DFT results

| compound | symmetry | system | functional | remark | result | experimental value |
|---|---|---|---|---|---|---|
| cubic Mg3BeTe4 | P-43m, cubic | - | the study of doping limits (r2SCAN, against HSE06's band edges) | - | n-type Fermi-level pinning position below the conduction band edge 0.88 eV; VBM-referenced Fermi energy at the hole-doping limit 0.00 eV | - |
| orthorhombic Ba2BiInS5 | Cmc2_1, orthorhombic | - | r2SCAN+rVV10 | - | minimum swap energy ΔE_swap over pairs of unlike atoms 0.76 eV | - |
| tetragonal Y2Ru | I4/mcm, tetragonal | - | DFT-r2SCAN | - | shear modulus μ 24 GPa; Young's modulus 64 GPa | - |
| monoclinic K4Na2Si6O15 | C2/c, monoclinic | - | DFT-r2SCAN | - | magnetic moment per atom 0.00 μB per atom | - |
| PdIn16Nb15O48 | P1 | - | r2SCAN+rVV10 | - | volume per atom 15.8 A^3/atom | - |
| CdIn3AsTe4 | P1 | - | the study of doping limits (r2SCAN+rVV10, against HSE06's band edges) | - | n-type Fermi-level pinning position below the conduction band edge 0.04 eV; VBM-referenced Fermi energy at the hole-doping limit 0.64 eV | - |
| orthorhombic divanadium trioxide | Ibca, orthorhombic | - | r2SCAN+U | - | incompressibility 213 GPa | V2O3 (R-3c): bulk modulus = 173.5 GPa |
| LiPt2Ge | Cmcm | - | DFT-r2SCAN | - | magnetic moment per atom 0.00 μB per atom | - |
| cubic Tb2PtZn (211) surface | Fm-3m, cubic | - | DFT-r2SCAN | - | surface energy 1.17 J m-2 | - |
| monoclinic scandium digermanate (011) surface | P2_1/c, monoclinic | - | DFT-r2SCAN | - | surface energy 1.00 J m-2 | - |
| rhombohedral Cu4TiTe4 | R3m, rhombohedral | - | DFT-HSE06 | - | calculated band gap 0.24 eV | - |
| B2 HfCo (110) surface | - | - | DFT-r2SCAN | - | ΔE_ads of undissociated H2O at the r²SCAN level -0.95 eV | - |
| orthorhombic BaPt5Si2 (110) surface | Immm, orthorhombic | - | DFT-r2SCAN | perhaps lowered by a distortion | surface energy 0.96 J m-2 | - |
| monoclinic Ca2Mn3O8 (31-1) surface | C2/m, monoclinic | - | HSE06, as a correction to r2SCAN+U+rVV10 | about 3.4 eV less on a face of like energy | ionization energy (HSE06) 7.32 eV; EA (HSE06, most stable surface) 3.96 eV | - |
| tetragonal Ni15Zn4Al | P4/mmm, tetragonal | - | DFT-r2SCAN | - | incompressibility 195 GPa | - |
| trigonal LiSnSbSe3 | P3m1, trigonal | - | r2SCAN+rVV10 | - | volume per atom 24.4 A^3/atom | - |
| tetragonal TiNb7 | I4/mmm, tetragonal | - | DFT-r2SCAN | - | shear modulus μ 14 GPa; Young's modulus 42 GPa | - |
| triclinic La8Sc7VO24 | P-1, triclinic | - | DFT-HSE06 | the magnetic order is undecided | magnetic moment per atom 0.05 μB per atom | - |
| cubic Lu2CdSe4 | Fd-3m, cubic | - | DFT-r2SCAN | - | optical dielectric constant calculated with r2SCAN 6.52 | - |
| CuGa3As2Te2 | P-4m2 | - | a fit to the RPA's screening (on r2SCAN's bands) | - | inverse screening radius 1.18 Å⁻¹ | - |
| monoclinic Ag2CdSiTe3Se | Cm, monoclinic | - | HSE06+D3 | - | volume per atom 28.5 A^3/atom | - |
| alpha-NiS | P63/mmc | interstitial B | DFT-r2SCAN | with the framework broken | Eb of one added B atom -2.33 eV | - |
| icosahedral boron arsenide (B6As) | - | - | r2SCAN+rVV10 | without LO-TO splitting | maximum zone-center phonon frequency (no LO-TO splitting) 1026 1/cm | - |
| La2CdSe4 | Fd-3m | (311) surface | r2SCAN+rVV10 | - | surface energy 0.62 J m-2 | - |